## LiF (100) surface, ligand transfer F* + BF2Cl → Cl* + BF3, which hands Cl to a top Li atom (originally bonded to 5 F), 1.18 nm² slab cell
RPBE//r2SCAN+rVV10 results
remark: not checked against measurements; the product has a lower form
energy of reaction between the separated reactants and the separated products: 0.98 eV
desorption energy of the product molecule: 0.09 eV

## the reaction Cu(cyclo[CCHCHCHCH])(P(CH3)3)* → Cu(P(CH3)3)* + cyclo[CCHCHCHCH]* on Al/Cu-terminated θ-CuAl2(101)
r2SCAN+rVV10//rev-vdW-DF2 results
remark: this method puts whole depositions too far uphill
reaction energy for separately adsorbed reactants and products: -0.59 eV

## reaction Si$_{2}$H$_{6}$(a) + Br(a) → SiH$_{3}$SiH$_{2}$(a) + HBr(a) on Si-terminated (112) tetragonal MoSi$_{2}$ precovered to 6.5 Br per nm², slab cell with a surface area of 1.24 nm²
rev-vdW-DF2 results
remark: not checked against measurements; the surface itself rearranges; the layer rearranges into a higher form than its reference, and a lower one may exist; the layer has a lower arrangement that the search missed
reaction energy for separately adsorbed reactants and products: 0.91 eV

## adsorbate-free InAs(110), etch step (*As)2(*AsF)InF → the surface without it + InF(g) (InF leaving; once the site has reacted with 1 F2), 1.57 nm² slab cell
HSE06-D3(BJ)//r2SCAN+rVV10 results
remark: not checked against measurements; it's only for a move to another site
energy of reaction to the adsorbed products, desorption energy not included: 0.93 eV

## loss of one H atom from adsorbed H$_{2}$O to the Ir(111) surface, leaving OH* and H*, at a CH$_{2}$CHCH$_{2}$ precoverage of 2.9 per nm², slab cell with a surface area of 1.03 nm²
RPBE//rev-vdW-DF2 results
remark: not checked against measurements
reaction energy for separately adsorbed reactants and products: 0.40 eV

## adsorbed HCl splitting into Cl* and H* on the Al/Rh-terminated RhAl (110) facet precovered with 8.9 O per nm², slab cell with a surface area of 1.01 nm²
RPBE//rev-vdW-DF2 results
remark: not checked against measurements; the surface itself rearranges; an adsorbed state may be short-lived; only a state on top of the layer, and a chemisorbed one may have been missed; may include a further rebuilding of the surface
reaction energy for separately adsorbed reactants and products: -1.12 eV

## *RuO$_{4}$ → *RuO$_{3}$ + *O on the Al/Ru-terminated RuAl(110) facet
RPBE//rev-vdW-DF2 results
remark: this method puts whole depositions too far uphill
reaction energy for separately adsorbed reactants and products: -0.53 eV

## the reaction Si2H6* → SiH3SiH2* + H* on Si-terminated TaSi2(10-12) precovered with 7.9 CH3 per nm², 1.53 nm² cell
optB88-vdW//rev-vdW-DF2 results
remark: not checked against measurements; the surface itself rearranges; an adsorbed state may be short-lived; it may split as it lands; the layer rearranges into a higher form than its reference, and a lower one may exist; the layer has a lower arrangement that the search missed
reaction energy for separately adsorbed reactants and products: -0.98 eV

## otherwise clean GaAs(001)-β2(2×4), reaction AsHC(CH3)3* → AsH* + H* + CH2C(CH3)2(g) (β-hydride elimination; the group's β H atom goes to a surface Ga atom that is two bonds from its site) at a threefold atom at the trench's edge and the dimer atom that it bears (Ga-AsHC(CH3)3 and As-H), 2.55 nm² cell
r2SCAN+rVV10 results
remark: not checked against measurements; the reference surface relaxed to a lower form
ΔE$_{rxn}$ (separated products): 2.07 eV
E$_{rxn}$, adsorbed final state, no desorption: 1.56 eV
desorption energy E$_{des}$ (gaseous product): 0.51 eV

## reaction Ni(tmeda)* → Ni* + tmeda* on Ni/Si-terminated NiSi(010) (axes b < a < c), tmeda: tetramethylethylenediamine
rev-vdW-DF2 results
remark: this method puts whole depositions too far uphill
reaction energy for separately adsorbed reactants and products: 0.32 eV

## bare hexagonal La$_{2}$O$_{3}$(0001), etch step HF(g) → F (on 1 La) + H (on 1 O) (HF splitting its H-F bond, starting over La and O), A$_{cell}$ = 1.20 nm²
r2SCAN+rVV10 results
remark: not checked against measurements
reaction energy from separated reactants to product: -1.43 eV

## H-covered 3C-SiC(001)-2×1, reaction Cl(g) + H* → HCl(g) (abstraction by a radical) at a surface Si atom, 1.52 nm² cell
rev-vdW-DF2//r2SCAN+rVV10 results
remark: not checked against measurements; the path is probably at a poor site
E(separated products) − E(separated reactants): -0.91 eV
energy of the adsorbed products relative to the separated reactants, before desorption: -1.16 eV
desorption energy E$_{des}$ (gaseous product): 0.26 eV

## loss of one O atom from adsorbed N$_{2}$O to the Rh(111) surface, leaving N$_{2}$* and O*, at a CH$_{2}$CHCH$_{2}$ precoverage of 3.0 per nm², slab cell with a surface area of 1.01 nm²
rev-vdW-DF2 results
remark: not checked against measurements
reaction energy for separately adsorbed reactants and products: -2.34 eV

## chlorinated monoclinic HfO2(-111), with 9.2 Cl per nm², ligand transfer Cl* + HCOOH → HCOO* + HCl, which hands HCOO to a top Hf atom (originally bonded to 4 O and 3 Cl), 1.31 nm² cell
HSE06-D3(BJ)//r2SCAN+rVV10 results
remark: not checked against measurements; includes the strain of a crowded layer
energy of reaction from isolated reactants to desorbed products, with the surface in its most stable structure found: -0.26 eV

## a-Si$_{3}$N$_{4}$ with 4.3 NH$_{2}$/nm² and 4.3 NH/nm², etch step (*N)2SiF2 + HF(g) + HF(g) → (*N)SiF3 + *NH + HF(g) (HF breaking the Si-N back bond, with a second HF as the proton's relay; once the site has reacted with 1 HF), central Si with r(Si–F) = 1.59, 1.61 Å and r(Si–N) = 1.73, 1.75 Å before reaction, scissile bond 1.73 Å, A$_{cell}$ = 1.16 nm²
r2SCAN+rVV10 results
remark: not checked against measurements; its edge-sharing tetrahedra may be unusually reactive; one patch of a glass that a learned potential made; one site of one small amorphous model; the surface is metastable, as it has a lower form
net energy change from isolated reactants to isolated products: -0.26 eV
reaction energy before product desorption (relative to isolated reactants): -1.05 eV

## the reaction N2O* → NO* + N* on Ru(0001) precovered with 5.9 CH3 per nm², 1.02 nm² cell
r2SCAN+rVV10//rev-vdW-DF2 results
remark: not checked against measurements
reaction energy for separately adsorbed reactants and products: -2.17 eV

## a-GeS$_{2}$, reaction Ge-S + H2S → Ge-SH + H-S of one molecule with one Ge-S bond, for cleavage of one 2.15 Å bond selected for a low transition-state energy, where the attacked Ge has 3 S neighbors and the departing S has 2 Ge neighbors, with an Ge–S–Ge angle of 105°
r2SCAN+rVV10 results
remark: this method missed its lab check on reaction energies; a learned potential made the glass; the attacked bond doesn't fully break
ΔE$_{r}$ with respect to the isolated gas molecule and the empty glass host (exothermic if < 0): -0.93 eV

## a-SnO$_{2}$, reaction Sn-O + NH3 → Sn-NH2 + H-O of one molecule with one Sn-O bond, lowest-lying among such bonds considered
PBE0-D3(BJ) on r2SCAN+rVV10 geometries results
remark: the same calculation in r2SCAN+rVV10 missed its lab check on reaction energies; a learned potential made the glass; the search is unsure in glasses with a metal
ΔE$_{r}$ with respect to the isolated gas molecule and the empty glass host (exothermic if < 0): -1.02 eV

## reaction Hf(N(CH3)2)3(NH3)* → Hf(N(CH3)2)3(NH2)* + H* on Hf/N-terminated HfN(100)
RPBE//rev-vdW-DF2 results
remark: this method puts whole depositions too far uphill
reaction energy for separately adsorbed reactants and products: -2.11 eV

## Ni(tmeda)Cl$_{2}$* + AlH(CH$_{3}$)$_{2}$* -> Ni(tmeda)Cl* + AlH(CH$_{3}$)$_{2}$Cl* on the Al-terminated (10-11) surface of Ni$_{2}$Al$_{3}$, tmeda: tetramethylethylenediamine
rev-vdW-DF2 results
remark: this method puts whole depositions too far uphill
reaction energy for separately adsorbed reactants and products: -0.45 eV

## surface reaction SiClF(a) → SiF(a) + Cl(a) on the Si termination of HfSi(210) (unit cell axes b < c < a)
rev-vdW-DF2 results
remark: not checked against measurements
reaction energy for separately adsorbed reactants and products: -0.07 eV

## 4H-polytype SiC(000-1) with one H atom bonded to each outermost C, etch step (*Si)3CH + Br(g) → (*Si)3C• + HBr(g) (Br• taking H), 0.98 nm² slab cell
HSE06-D3(BJ)//r2SCAN+rVV10 with a ωB97M-V cluster correction results
remark: not checked against measurements; on the hexagonally stacked one of this polytype's two terraces; without the halogen atom's spin-orbit coupling
energy of reaction between the separated reactants and the separated products: 0.66 eV

## NH$_{2}$_ad → NH_ad + H_ad on the (010) facet of ScSi terminated by both Sc and Si (axis lengths c < a < b)
rev-vdW-DF2 results
remark: not checked against measurements
reaction energy for separately adsorbed reactants and products: 0.55 eV

## a-La$_{2}$Hf$_{2}$O$_{7}$, reaction La-O + HF → La-F + H-O of one molecule with one La-O bond, attack at La 7-fold coordinated by O, leaving O 3-fold coordinated by La at 91° and 147° to the reacting bond, one 2.28 Å bond chosen for low product energy
r2SCAN on r2SCAN+rVV10 geometries results
remark: the same calculation in r2SCAN+rVV10 missed its lab check on reaction energies; a learned potential made the glass; other bonds change too; the search is unsure in glasses with a metal; the molecule falls apart with no barrier
ΔE$_{r}$ with respect to the isolated gas molecule and the empty glass host (exothermic if < 0): -2.08 eV

## a-InGaZnO$_{4}$, reaction In-O + H2 → In-H + H-O of one molecule with one In-O bond, at one typical 2.26 Å bond of the attacked InO6 unit, leaving-group O attached to 2 Zn and 2 In, its other bonds at 90°, 99° and 132° to this one
rev-vdW-DF2 on r2SCAN+rVV10 geometries results
remark: the same calculation in r2SCAN+rVV10 missed its lab check on reaction energies; a learned potential made the glass; other bonds change too; the search is unsure in glasses with a metal; reducing the cations instead may be far more favourable
ΔE$_{r}$ with respect to the isolated gas molecule and the empty glass host (exothermic if < 0): 1.28 eV

## the reaction SiH3CH3* → SiH2CH3* + H* on Si-terminated NiSi2(111) precovered with 5.2 CH2CHCH2 per nm², 1.15 nm² cell
RPBE//rev-vdW-DF2 results
remark: not checked against measurements; the surface itself rearranges; the layer has a lower arrangement that the search missed; the search may have missed a lower arrangement of the layer
reaction energy for separately adsorbed reactants and products: 0.48 eV

## the reaction SiH2Cl2* → SiH2Cl* + Cl* on Si-terminated Mo3Si(110) precovered with 8.9 Si per nm², 1.35 nm² cell
r2SCAN+rVV10//rev-vdW-DF2 results
remark: not checked against measurements
reaction energy for separately adsorbed reactants and products: -1.01 eV

## hydroxylated monoclinic ZrO2(-111), with 4.5 bridging OH per nm², reaction O-H* + MgCp2 → O-Mg(C5H5)* + CpH (first ligand exchange), 1.33 nm² cell
r2SCAN+rVV10 results
remark: not checked against measurements
net energy change from isolated reactants to isolated products: -0.56 eV
overall reaction energy at the most favourable site found (isolated reactants → isolated products): -1.32 eV
reaction energy ΔE$_{r}$ before product desorption, referenced to the separated reactants: -1.40 eV
desorption energy of the gaseous byproduct: 0.84 eV

## elementary step NH$_{3}$(ad) → NH$_{2}$(ad) + H(ad) on acac-modified Mo(110) (ligand density 2.3 nm⁻²), 1.75 nm² cell, acac: acetylacetonate
RPBE//rev-vdW-DF2 results
remark: not checked against measurements; the layer rearranges into a lower form than its reference; the layer has a lower arrangement that the search missed
reaction energy for separately adsorbed reactants and products: -0.43 eV

## amorphous GeSe2, reaction Ge-Se + NH3 → Ge-NH2 + H-Se of one molecule with one Ge-Se bond, lowest found in a search over such bonds
r2SCAN+rVV10 results
remark: this method missed its lab check on reaction energies; a learned potential made the glass
ΔE$_{r}$ with respect to the isolated gas molecule and the empty glass host (exothermic if < 0): 0.00 eV

## otherwise clean Ge(001)-2×1, reaction CH3* + H* → CH4(g) (recombinative desorption) at neighbouring atoms of two dimers in one row (Ge-CH3 and Sn-H), 2.56 nm² cell
HSE06-D3(BJ)//r2SCAN+rVV10 results
remark: not checked against measurements
ΔE$_{rxn}$ (separated products): 0.27 eV
E$_{rxn}$, adsorbed final state, no desorption: 0.29 eV
desorption energy E$_{des}$ (gaseous product): -0.02 eV

## *CH$_{3}$F → *CH$_{3}$ + *F on the Si/Ti-terminated Ti$_{5}$Si$_{3}$(0001) facet
RPBE//rev-vdW-DF2 results
remark: not checked against measurements; the program warned about an electronic state
reaction energy for separately adsorbed reactants and products: -3.34 eV